First-principles data

When an O atom (neighbours Zn at 1.98 Å (which has 4 O), Zn at 1.98 Å (4 O), Zn at 2.01 Å (4 O), Zn at 2.03 Å (4 O); 2.69 Å from the defect) at an O vacancy (charge +2; the missing O was bonded to 1 Ga and 2 Zn; nearest metals Zn at 1.9 Å, Ga at 2.4 Å, Zn at 2.4 Å, Ga at 2.7 Å and Zn at 2.8 Å) in amorphous Ga-Zn mixed oxide with a molar Ga-to-Zn ratio of 1:1 is calculated with LAK with a full core hole on r²SCAN geometries (remark: such values missed their lab check; a learned potential made the glass), the chemical shift of the O K absorption edge onset vs. the same atom with the defect absent is 0.39 eV and the O K-edge NEXAFS centroid shift referenced to the same atom without the defect is -0.08 eV. We ran r²SCAN with half a core hole on an O atom (of a hydroxyl; neighbours In at 2.24 Å (which has 6 O), In at 2.25 Å (6 O), In at 2.25 Å (5 O); H at 0.977 Å; 0.98 Å from the defect) at interstitial H (charge +1; as a hydroxyl; nearest metals In at 2.8 Å, In at 2.8 Å, Ga at 2.8 Å, In at 2.9 Å and Ga at 2.9 Å) in amorphous InGaZnO4 of low density (4.75 g/cm³) (remark: such values missed their lab check; a learned potential made the glass) and found that its chemical shift of the O K absorption edge onset vs. the same atom with the defect absent is 2.54 eV and its O K-edge NEXAFS centroid shift referenced to the same atom without the defect is 1.52 eV. We ran r²SCAN with half a core hole on an O atom (neighbours Ga at 1.90 Å (which has 4 O), Zn at 2.02 Å (4 O), In at 2.13 Å (5 O), In at 2.32 Å (5 O); 1.67 Å from the defect) at an O vacancy (charge +2; the missing O was bonded to 2 In, 1 Ga and 1 Zn; nearest metals Ga at 1.6 Å, Zn at 2.1 Å, In at 2.6 Å, In at 2.8 Å and Zn at 3.4 Å) in amorphous In-Ga-Zn-O (In:Ga:Zn = 2:1:2) (remark: such values missed their lab check; a learned potential made the glass) and found that its chemical shift of the O K absorption edge onset vs. the same atom with the defect absent is 0.14 eV and its O K-edge NEXAFS centroid shift referenced to the same atom without the defect is -0.18 eV. When an O atom (of a hydroxyl; neighbours Zn at 2.04 Å (which has 5 O), In at 2.23 Å (6 O), In at 2.38 Å (7 O); H at 0.970 Å; 0.97 Å from the defect) at interstitial H (charge +1; as a hydroxyl; nearest metals In at 2.5 Å, In at 2.7 Å, In at 2.7 Å, In at 2.7 Å and Zn at 2.7 Å) in amorphous In-Ga-Zn oxide (In:Ga:Zn = 2:2:1) is calculated with LAK with a full core hole on r²SCAN geometries (remark: such values missed their lab check; a learned potential made the glass; includes a lasting rearrangement of the glass), the chemical shift of the O K absorption edge onset vs. the same atom with the defect absent is 2.36 eV and the O K-edge NEXAFS centroid shift referenced to the same atom without the defect is 1.04 eV. When an O atom (of a hydroxyl; neighbours Ga at 1.93 Å (which has 5 O), In at 2.21 Å (6 O), Ga at 2.34 Å (5 O); H at 0.983 Å; 0.98 Å from the defect) at interstitial H (charge +1; as a hydroxyl; nearest metals Ga at 2.4 Å, In at 2.6 Å, Ga at 2.8 Å, Ga at 2.9 Å and In at 3.0 Å) in amorphous In-Ga oxide (In:Ga = 2:1) is calculated with LAK with a full core hole on r²SCAN geometries (remark: such values missed their lab check; a learned potential made the glass), the chemical shift of the O K absorption edge onset vs. the same atom with the defect absent is 1.62 eV and the O K-edge NEXAFS centroid shift referenced to the same atom without the defect is 0.88 eV. When an O atom (of a hydroxyl; neighbours Ga at 1.85 Å (which has 4 O), In at 2.11 Å (5 O); H at 1.020 Å; 1.02 Å from the defect) at interstitial H (charge +1; as a hydroxyl; nearest metals In at 2.4 Å, Ga at 2.5 Å, Ga at 2.6 Å, Ga at 2.8 Å and Ga at 3.0 Å) in amorphous In-Ga-Zn-O (In:Ga:Zn = 1:4:1) is calculated with r²SCAN with a full core hole (remark: such values missed their lab check; a learned potential made the glass), the chemical shift of the O K absorption edge onset vs. the same atom with the defect absent is 2.30 eV and the O K-edge NEXAFS centroid shift referenced to the same atom without the defect is 1.49 eV. We ran LAK with a full core hole on r²SCAN geometries on an O atom (neighbours Ga at 1.92 Å (which has 4 O), Ga at 2.00 Å (5 O), In at 2.32 Å (6 O), In at 2.34 Å (6 O); 2.5 Å from the defect) at an O vacancy (charge +2; the missing O was bonded to 3 In and 1 Ga; nearest metals In at 2.0 Å, In at 2.0 Å, Ga at 2.2 Å, In at 2.6 Å and Ga at 3.7 Å) in amorphous In-Ga mixed oxide with a molar In-to-Ga ratio of 3:1 (remark: such values missed their lab check; a learned potential made the glass) and found that its chemical shift of the O K absorption edge onset vs. the same atom with the defect absent is -0.01 eV and its O K-edge NEXAFS centroid shift referenced to the same atom without the defect is 0.05 eV. We ran LAK with a full core hole on r²SCAN geometries on an O atom (neighbours Ga at 1.89 Å (which has 3 O), Ga at 1.98 Å (5 O), Ga at 2.06 Å (5 O); 3.02 Å from the defect) at an O vacancy (charge 0; the missing O was bonded to 3 Ga and 1 Zn; nearest metals Ga at 1.4 Å, Ga at 1.8 Å, Zn at 2.6 Å, Ga at 2.8 Å and Ga at 3.5 Å) in amorphous Ga-Zn mixed oxide with a molar Ga-to-Zn ratio of 5:1 (remark: such values missed their lab check; a learned potential made the glass; includes a lasting rearrangement of the glass) and found that its chemical shift of the O K absorption edge onset vs. the same atom with the defect absent is -0.42 eV and its O K-edge NEXAFS centroid shift referenced to the same atom without the defect is -0.13 eV. When an O atom (neighbours In at 2.14 Å (which has 6 O), In at 2.16 Å (6 O), In at 2.17 Å (5 O), In at 2.21 Å (5 O); 3.04 Å from the defect) at an O vacancy (charge 0; the missing O was bonded to 3 In; nearest metals In at 2.3 Å, In at 2.3 Å, In at 2.4 Å, In at 2.8 Å and In at 3.2 Å) in amorphous In-Zn mixed oxide with a molar In-to-Zn ratio of 5:1 is calculated with LAK with a full core hole on r²SCAN geometries (remark: such values missed their lab check; a learned potential made the glass), the chemical shift of the O K absorption edge onset vs. the same atom with the defect absent is -0.41 eV and the O K-edge NEXAFS centroid shift referenced to the same atom without the defect is -0.13 eV. We ran LAK with a full core hole on r²SCAN geometries on an O atom (neighbours Ga at 1.85 Å (which has 4 O), In at 2.09 Å (5 O), In at 2.14 Å (4 O); 2.57 Å from the defect) at an O vacancy (charge +2; the missing O was bonded to 3 In; nearest metals In at 2.2 Å, In at 2.4 Å, In at 2.7 Å, Ga at 2.8 Å and Zn at 3.3 Å) in amorphous In-Ga-Zn-O (In:Ga:Zn = 2:3:1) (remark: such values missed their lab check; a learned potential made the glass) and found that its chemical shift of the O K absorption edge onset vs. the same atom with the defect absent is -0.11 eV and its O K-edge NEXAFS centroid shift referenced to the same atom without the defect is -0.28 eV. When an O atom (neighbours Zn at 1.89 Å (which has 3 O), Zn at 1.96 Å (4 O), Zn at 2.00 Å (4 O), Zn at 2.05 Å (4 O); 3.11 Å from the defect) at an O vacancy (charge 0; the missing O was bonded to 2 In and 2 Zn; nearest metals In at 1.5 Å, Zn at 1.9 Å, Zn at 2.4 Å, In at 2.5 Å and Zn at 2.9 Å) in amorphous In-Zn oxide (In:Zn = 1:2) is calculated with LAK with a full core hole on r²SCAN geometries (remark: such values missed their lab check; a learned potential made the glass; includes a lasting rearrangement of the glass), the chemical shift of the O K absorption edge onset vs. the same atom with the defect absent is -0.36 eV and the O K-edge NEXAFS centroid shift referenced to the same atom without the defect is 0.01 eV. We ran r²SCAN with a full core hole on an O atom (of a hydroxyl; neighbours In at 2.12 Å (which has 5 O), In at 2.14 Å (5 O); H at 0.981 Å; 0.98 Å from the defect) at interstitial H (charge +1; as a hydroxyl; nearest metals In at 2.6 Å, In at 2.7 Å, In at 2.7 Å, Zn at 2.9 Å and Ga at 3.0 Å) in amorphous In-Ga-Zn-O (In:Ga:Zn = 3:1:2) (remark: such values missed their lab check; a learned potential made the glass; the structure isn't a minimum in HSE06) and found that its chemical shift of the O K absorption edge onset vs. the same atom with the defect absent is 1.88 eV and its O K-edge NEXAFS centroid shift referenced to the same atom without the defect is 1.17 eV. When an O atom (neighbours Ga at 1.87 Å (which has 4 O), Ga at 1.90 Å (4 O), Ga at 1.91 Å (4 O); 2.51 Å from the defect) at an O vacancy (charge 0; the missing O was bonded to 2 Ga and 1 Zn; nearest metals Ga at 1.6 Å, Zn at 1.8 Å, Ga at 2.3 Å, Ga at 2.5 Å and Zn at 3.4 Å) in amorphous Ga-Zn oxide (Ga:Zn = 2:1) is calculated with r²SCAN with a full core hole (remark: such values missed their lab check; a learned potential made the glass), the chemical shift of the O K absorption edge onset vs. the same atom with the defect absent is 0.27 eV and the O K-edge NEXAFS centroid shift referenced to the same atom without the defect is -0.31 eV. When an O atom (neighbours Zn at 1.92 Å (which has 4 O), Zn at 1.95 Å (3 O), Zn at 1.98 Å (4 O), Zn at 2.05 Å (4 O); 2.71 Å from the defect) at an O vacancy (charge 0; the missing O was bonded to 1 In and 3 Zn; nearest metals Zn at 1.5 Å, Zn at 1.5 Å, In at 2.1 Å, Zn at 2.5 Å and Zn at 3.0 Å) in amorphous In-Zn mixed oxide with a molar In-to-Zn ratio of 1:3 is calculated with r²SCAN with a full core hole (remark: such values missed their lab check; a learned potential made the glass; it may ionize in a larger cell), the chemical shift of the O K absorption edge onset vs. the same atom with the defect absent is -0.64 eV and the O K-edge NEXAFS centroid shift referenced to the same atom without the defect is -0.23 eV. We ran r²SCAN with a full core hole on an O atom (neighbours In at 2.04 Å (which has 6 O), In at 2.07 Å (5 O), In at 2.12 Å (6 O); 2.58 Å from the defect) at an O vacancy (charge 0; the missing O was bonded to 3 In and 1 Ga; nearest metals Ga at 1.6 Å, In at 2.0 Å, In at 2.6 Å, In at 2.6 Å and In at 3.6 Å) in amorphous In-Ga-Zn oxide (In:Ga:Zn = 3:2:1) (remark: such values missed their lab check; a learned potential made the glass) and found that its chemical shift of the O K absorption edge onset vs. the same atom with the defect absent is -0.19 eV and its O K-edge NEXAFS centroid shift referenced to the same atom without the defect is -0.11 eV. We ran r²SCAN with half a core hole on an O atom (neighbours Zn at 1.93 Å (which has 4 O), Zn at 1.98 Å (4 O), Zn at 1.99 Å (3 O), Zn at 2.23 Å (4 O); 3.94 Å from the defect) at an O vacancy (charge +2; the missing O was bonded to 4 Zn; nearest metals Zn at 2.0 Å, Zn at 2.2 Å, Zn at 2.6 Å, Zn at 2.9 Å and Zn at 3.3 Å) in amorphous Ga-Zn mixed oxide with a molar Ga-to-Zn ratio of 1:5 (remark: such values missed their lab check; a learned potential made the glass) and found that its chemical shift of the O K absorption edge onset vs. the same atom with the defect absent is 0.35 eV and its O K-edge NEXAFS centroid shift referenced to the same atom without the defect is 0.41 eV. When an O atom (neighbours In at 2.05 Å (which has 4 O), In at 2.06 Å (5 O), In at 2.15 Å (6 O); 3.3 Å from the defect) at an O vacancy (charge +2; the missing O was bonded to 4 In; nearest metals In at 2.3 Å, In at 2.5 Å, In at 2.7 Å, In at 2.8 Å and Zn at 3.1 Å) in amorphous In-Zn mixed oxide with a molar In-to-Zn ratio of 1:1 is calculated with LAK with a full core hole on r²SCAN geometries (remark: such values missed their lab check; a learned potential made the glass; includes a lasting rearrangement of the glass), the chemical shift of the O K absorption edge onset vs. the same atom with the defect absent is -0.32 eV and the O K-edge NEXAFS centroid shift referenced to the same atom without the defect is 0.27 eV. We ran r²SCAN with half a core hole on the O atom (of those within 4 Å) whose 1s level changes most at an O vacancy (charge 0) in amorphous In-Ga-Zn-O (In:Ga:Zn = 2:1:1) (remark: such values missed their lab check; a learned potential made the glass; some sites may ionize in a larger cell; some sites include a lasting rearrangement of the glass) and found that its highest value over 33 sites of the oxygen K-edge X-ray absorption onset shift, referenced to the same atom without the defect is 0.39 eV, its variability (1 SD) of the O K-edge absorption threshold shift across 33 sites is 0.38 eV, its O K-edge onset shift relative to the same atom without the defect, averaged over the 4 sites bonded to 2 In and 1 Ga is -0.37 eV, its averaged shift in the absorption threshold energy of the O K edge relative to the same atom without the defect, 6 sites bonded to 2 In, 1 Ga and 1 Zn is -0.19 eV and its mean change in the O K-edge absorption threshold of each atom on introducing the defect, over the 3 O atoms bonded to 3 In is -0.63 eV. When an O atom (of a hydroxyl; neighbours Zn at 2.12 Å (which has 4 O), In at 2.13 Å (5 O), In at 2.25 Å (6 O); H at 1.023 Å; 1.02 Å from the defect) at interstitial H (charge +1; as a hydroxyl; nearest metals In at 2.6 Å, In at 2.7 Å, In at 2.7 Å, Zn at 2.8 Å and In at 2.9 Å) in amorphous In-Zn mixed oxide with a molar In-to-Zn ratio of 2:1 is calculated with LAK with a full core hole on r²SCAN geometries (remark: such values missed their lab check; a learned potential made the glass; includes a lasting rearrangement of the glass), the chemical shift of the O K absorption edge onset vs. the same atom with the defect absent is 1.51 eV and the O K-edge NEXAFS centroid shift referenced to the same atom without the defect is 1.17 eV. When an O atom (neighbours In at 2.17 Å (which has 6 O), In at 2.19 Å (6 O), In at 2.35 Å (6 O), In at 2.40 Å (5 O); 3.86 Å from the defect) at an O vacancy (charge 0; the missing O was bonded to 4 In; nearest metals In at 1.8 Å, In at 2.0 Å, In at 2.4 Å, In at 2.7 Å and In at 3.6 Å) in amorphous In-Ga-Zn-O (In:Ga:Zn = 4:1:1) is calculated with LAK with a full core hole on r²SCAN geometries (remark: such values missed their lab check; a learned potential made the glass; it may ionize in a larger cell), the chemical shift of the O K absorption edge onset vs. the same atom with the defect absent is 0.03 eV and the O K-edge NEXAFS centroid shift referenced to the same atom without the defect is -0.27 eV. We ran LAK with a full core hole on r²SCAN geometries on an O atom (of a hydroxyl; neighbours Zn at 1.94 Å (which has 4 O), Zn at 1.99 Å (5 O), Zn at 2.07 Å (5 O); H at 0.991 Å; 0.99 Å from the defect) at interstitial H (charge +1; as a hydroxyl; nearest metals Zn at 2.3 Å, Zn at 2.4 Å, Zn at 2.5 Å, Ga at 2.8 Å and Zn at 2.8 Å) in amorphous In-Ga-Zn-O (In:Ga:Zn = 1:3:6) (remark: such values missed their lab check; a learned potential made the glass) and found that its chemical shift of the O K absorption edge onset vs. the same atom with the defect absent is 2.36 eV and its O K-edge NEXAFS centroid shift referenced to the same atom without the defect is 1.09 eV.